Bi7Ta3O18 (space group C2/m, monoclinic), CB electrons by r2SCAN + SOC → thermoelectric power at 600 K and a carrier density of 1e+18 cm⁻³ -674 uV/K, thermoelectric power at 600 K and a carrier density of 1e+19 cm⁻³ -476 uV/K, thermoelectric power at 600 K and a carrier density of 1e+20 cm⁻³ -278 uV/K, thermoelectric power at 600 K and a carrier density of 1e+21 cm⁻³ -83 uV/K
K4CdP2 (space group R-3m, rhombohedral) by r2SCAN and r2SCAN+rVV10 → low-frequency dielectric constant 8